When the (110) surface of Y4Sc3 [I4/mmm] (12.1 Å film) is calculated with DFT-r2SCAN, the mean density of states in a window of roughly ±0.2 eV centred on EF is 1.984 states/eV per atom. When NbV5Mo2 [I4/mmm] is calculated with PBEsol+DMFT, the highest long-lived on-site d-electron moment in the paramagnetic (PM) phase is 0.550 Bohr magnetons and the maximum short-time (τ = 0) d-shell moment is 1.974 Bohr magnetons. We ran optB88-vdW on CrNi₄(110) [I4/m, No. 87] (slab thickness = 3.9 Å) and found that its mean density of states in a window of roughly ±0.2 eV centred on EF is 1.848 states/eV per atom. We ran DFT-PBEsol on the (110) surface of CrRh2Te4 [C2/m] (11.3 Å film) and found that its net magnetization is 0.45 μ_B/atom. We ran DFT-HSE06 on BrHOSr(010) [C2/m, No. 12] (slab thickness = 4.2 Å) and found that its E_vac − E_CBM is 1.48 eV. We ran PET-MAD-S 1.6 (machine-learned potential) on BaScCuSe3 [P21/m] and found that its wavenumber of the lowest-lying optical phonon at the Brillouin zone centre (negative if imaginary) is 47.67 1/cm. When Ge substituting for As (next to 3 Al and 1 In) in In2Al2AsSb3 [Cm] (1 in 6) is calculated with mBEEF (remark: doubtful: it includes the strain energy of another functional's geometry), the substitutional energy is 1.05 eV. When Cd_Zn (site 1 of 2) in Zn [R3̄m, No. 166] (with 16.7% cadmium) is calculated with HLE17, the mean density of states in a window of roughly ±0.4 eV centred on EF is 0.282 states/eV per atom. When P_As in AsBa₂GePt₆ [R3̄m, No. 166] (1 in every 4 substituted) is calculated with DFT-PBEsol, the substitutional energy is -0.97 eV. When Au_Hg in BaHg₂ [Imma, No. 74] (1 in every 16 substituted) is calculated with r2SCAN+SOC (remark: doubtful: it includes the strain energy of another functional's geometry), the substitutional energy is -0.23 eV. When Mo₂TaW(010) [Immm, No. 71] (slab thickness = 9.0 Å) is calculated with DFT-r2SCAN, the E_vac − EF is 4.68 eV. When MoPt₄W(110) [P4/mmm, No. 123] (slab thickness = 3.9 Å) is calculated with SCAN+rVV10, the E_vac − EF is 5.27 eV.